Simulation summary

We ran ωB97M-V//ωB97X-D3(BJ) on the gas-phase reaction Hf(CH3)2Cp2 + Si(OH)(CH3)(OSiH3)2 → Hf(OSi(CH3)(OSiH3)2)(CH3)2Cp + CpH (second reactant: a molecular model of a silanol beside a methyl; surface modeled: a low-k organosilicate) (remark: not checked against measurements; part of the path wasn't followed, so the barrier may be higher) and found that its enthalpy of activation at 298 K (singlet pathway, from separated reactants) is 55.9 kJ mol⁻¹.
When an Al-for-Si substitution adjacent to an O vacancy defect in sinoite (Si$_2$N$_2$O) (charge 0, spin 1/2, about C1 symmetry, nucleus: Si with 3 N at 1.71 Å, with the most spin) is calculated with PBEsol on HSE06 geometries (remark: this charge is never the stable one), the spin-up minus spin-down electron count in the atom's Voronoi cell is 0.408 electrons.
We ran detailed balance with unit sticking on r2SCAN+rVV10//rev-vdW-DF2 on Rh(C2H4)2Cp adsorbed on Rh(211) (remark: the same calculation in rev-vdW-DF2 missed its lab check on binding energies; some starts fell apart, so it may be short-lived; the slab's lower magnetic state isn't used) and found that its log10(k$_{des}$/s⁻¹) at 200 °C is -18.5, its log10(k$_{des}$/s⁻¹) at 300 °C is -12.0 and its log10(k$_{des}$/s⁻¹) at 400 °C is -7.4.
When the gas-phase dissociation SnMe3(CF3) → SnMe2(CF3) + CH3 is calculated with ωB97M-V//ωB97X-D3(BJ) (remark: not checked against measurements), the bond dissociation energy (BDE) at 0 K is 3.01 eV.
When a single gas-phase pair of neutral I and Bi atoms (lowest electronic state found, classical scattering by the repulsive part of the potential, by centre-of-mass energy) is calculated with scalar-relativistic MP2 (remark: not checked against measurements), the diffusion cross section at 100 eV is 6.41 Å² and the diffusion cross section at 300 eV is 4.14 Å².
When [Cu(C$_3$H$_5$O$_3$)(H$_2$O)$_4$]⁺ in aqueous solution (octahedral, doublet, ligand bound by 1 alcohol OH and 1 carboxyl O, protonated at coordinated alcohol O; ligand, in any protonation state: L-lactate) is calculated with B3LYP-D4/C-PCM with no outer waters, the highest harmonic vibrational frequency is 3843 1/cm.
We ran r2SCAN+rVV10 on triethylaluminium adsorbed on amorphous SiO2 with 4.1 OH per nm² (1.45 nm² cell) (remark: not checked against measurements; one patch of a glass that a learned potential made; the slab has a lower form) and found that its energy change on adsorption of the intact molecule (negative if bound) is -1.25 eV.
We ran rev-vdW-DF2//r2SCAN+rVV10 on the reaction RuO4 → RuO3* + O* at a full inhibitor layer of 1-hexyne (bound by BuCCH → C6H9* + ½ H2; 6.1 per nm²) on clean Cu(111) surface (1.48 nm² cell) (remark: not checked against measurements; the inhibitors move aside, over an unknown barrier) and found that its reaction energy to the adsorbed products, relative to the separated reactants is -1.11 eV.
We ran RPBE//r2SCAN+rVV10 on an inhibitor layer of isopropanol (bound by iPrOH → C3H7O* + ½ H2) on clean Ru(0001) surface (1.57 nm² cell) (remark: r2SCAN+rVV10 missed its lab check on layers' densities and losses) and found that its stepwise reaction energy per added molecule for a coverage increase from 0 to 0.6 molecules/nm² is -0.09 eV, its stepwise reaction energy per added molecule for a coverage increase from 0.6 to 1.3 molecules/nm² is 0.02 eV, its stepwise reaction energy per added molecule for a coverage increase from 1.3 to 1.9 molecules/nm² is 0.11 eV, its stepwise reaction energy per added molecule for a coverage increase from 1.9 to 2.5 molecules/nm² is 0.17 eV, its stepwise reaction energy per added molecule for a coverage increase from 2.5 to 3.2 molecules/nm² is 0.43 eV and its stepwise reaction energy per added molecule for a coverage increase from 3.2 to 3.8 molecules/nm² is 0.92 eV.
We ran CCSD(T)//ωB97X-D3(BJ) on gaseous WI3 (name: tungsten triiodide) (remark: not checked against measurements) and found that its VIE is 7.55 eV and its adiabatic electron affinity E$_{ea}$ is 2.37 eV.
When a free-standing (111) slab, 1.24 nm thick, of NiSi$_2$ [Fm-3m, cubic] (12 atomic layers, both faces Si-terminated and cut 0.78 Å above the next Ni layer, with 8 Cl atoms/nm² adsorbed in an ordered layer on the top face) is calculated with r2SCAN (remark: not checked against measurements), the surface binding energy per adsorbed Cl atom with respect to ½ Cl$_2$ (negative if favourable, not ZPE-corrected) is -2.08 eV.
When fluorine incorporated in place of oxygen in a low-density amorphous InGaZnO$_4$ network (mass density 5.53 g/cm³) (at an O site originally bonded to Ga at 1.85 Å, Zn at 1.87 Å, Zn at 1.97 Å) is calculated with HSE06 (relaxed in HSE06) (remark: a learned potential made the glass; not checked against measurements; one site in one model; includes a lasting rearrangement of the glass; the glass itself moved as HSE06 relaxed it), the (+/-) CTL below the CBM is -0.84 eV.
We ran r2SCAN on HSE06 geometries on a Mg-for-Si substitution adjacent to the H interstitial in 4H-SiC (4H polytype, charge +1, spin 1, on the quasi-cubic site of Si, about Cs symmetry, nucleus: Si with 4 C at 1.87 to 1.89 Å, 1.87 Å from the atom with the most spin, mean of 2 alike) and found that its spin-up minus spin-down electron count in the atom's Voronoi cell is 0.006 electrons.
We ran HSE06 on r2SCAN+rVV10 geometries on an M-phase (P21/c) ZrO$_2$ (001) film with 6 layers of metal ions and vacuum on both sides (with 2 NH3 taken up on each face per 27 Å² cell) (remark: not checked against measurements) and found that its surface energy per unit area (mean of both faces, relative to the crystal and free NH3 at 0 K) is 0.49 J/m2, its energy above the monoclinic bulk (space group P21/c), with NH$_3$ referenced to the free molecule at 0 K is 136.0 meV per cation and its binding energy per adsorbed NH$_3$ relative to the pristine film (negative for favorable binding) is -0.829 eV.
When bis(acetylacetonato)dicarbonylruthenium adsorbed on β-Si$_3$N$_4$(0001) with 6.0 OH/nm² and 6.0 NH/nm² (1.50 nm² cell, gas at 10 Pa) is calculated with transition-state theory on ωB97M-V//r2SCAN+rVV10 (remark: not checked against measurements; the slab has a lower form), the log₁₀ of the equilibrium fractional surface coverage of the undissociated molecule at 250 °C, reactions excluded is -7.1.
When a free-standing rutile (P42/mnm) GeO$_2$(001) slab with 16 cation layers (bare) is calculated with r2SCAN+rVV10 (remark: not checked against measurements), the mean cation–anion bond length in cation layer 1 (numbered from the surface, average of the two faces) is 1.792 Å, the mean cation–anion bond length in cation layer 2 (numbered from the surface, average of the two faces) is 1.933 Å, the mean cation–anion bond length in cation layer 3 (numbered from the surface, average of the two faces) is 1.887 Å, the mean cation–anion bond length in cation layer 4 (numbered from the surface, average of the two faces) is 1.894 Å, the mean cation–anion bond length in cation layer 5 (numbered from the surface, average of the two faces) is 1.885 Å and the mean cation–anion bond length in cation layer 6 (numbered from the surface, average of the two faces) is 1.889 Å.
We ran transition-state theory on r2SCAN-D4//PBE0-D3(BJ) on the gas-phase reaction Ru(EtCp)Et(CO)2 → Ru(EtCp)H(CO)2 + C2H4 (remark: not checked against measurements) and found that its log10(k∞/s⁻¹) at 200 °C is -7.8, its log10(k∞/s⁻¹) at 300 °C is -4.1 and its log10(k∞/s⁻¹) at 400 °C is -1.4.
We ran ωB97X-D3(BJ) on gaseous CdS (name: cadmium monosulfide) and found that its Cd–S separation is 2.229 Å.
We ran transition-state theory on optB88-vdW//r2SCAN+rVV10 on HfCl4 adsorbed on a full inhibitor layer of (dimethylamino)trimethylsilane (bound by SiMe3(NMe2) + H* → SiC3H9* + C2H7N; 2.8 per nm²) on Cu$_2$O(100) with 5.6 bridging OH/nm² (model of native copper oxide) (1.43 nm² cell) (remark: not checked against measurements; with estimated vibrations) and found that its log10 of the first-order rate constant for molecular desorption in s⁻¹ at 150 °C is 12.0 and its log10 of the first-order rate constant for molecular desorption in s⁻¹ at 250 °C is 12.9.
When β-Ga2O3 (C2/m) with Br on 2.78% of the O sites (1.6×10²¹ cm⁻³) (periodic array of neutral dopants, site beside 3 Ga (1 of them tetrahedral), at the undoped r2SCAN lattice, no spin-orbit coupling) is calculated with TASK on r2SCAN geometries (remark: not checked against measurements; forms that distort the whole host were lower), the free electrons per dopant is 1.
We ran r2SCAN+rVV10//rev-vdW-DF2 on the decomposition of adsorbed TiBr$_2$ to adsorbed TiBr and adsorbed Br on silicon-terminated TiSi(210) (indexed with b < c < a) (remark: this method puts whole depositions too far uphill) and found that its Δ$_r$E for separately adsorbed species is 0.96 eV.
When the gas-phase ion-pair formation e⁻ + AlCl2(NMe2) → AlCl(NMe2)⁺ + Cl⁻ + e⁻ is calculated with CCSD(T)//ωB97X-D3(BJ) (remark: not checked against measurements), the thermochemical onset at 0 K is 8.68 eV.
When a C-for-N substitution in h-BN [P6$_3$/mmc, hexagonal] is calculated with r2SCAN+rVV10 with HSE06 band edges (remark: such peaks were too low in GaN; this method missed its lab check on levels), the emission peak energy for radiative electron capture in charge state 0 is 2.61 eV.
We ran PBEsol on pseudomorphic Fe on TiN(111), with a full layer of O in the places of the next N (remark: the same calculation in r2SCAN+rVV10 missed its lab check on wetting; an idealized termination) and found that its per-atom energy of deposited monolayer 1 relative to the unstrained bulk metal (negative if the film wets the substrate) is 2.04 eV, its differential formation energy per atom of monolayer 2 (reference: unstrained bulk metal) is 0.01 eV, its differential formation energy per atom of monolayer 3 (reference: unstrained bulk metal) is 0.85 eV, its first-monolayer wetting energy per unit area relative to the bulk metal (negative = wetting) is 4.22 J/m2 and its first-layer binding energy per atom with respect to isolated gas-phase atoms (positive if bound) is 3.62 eV.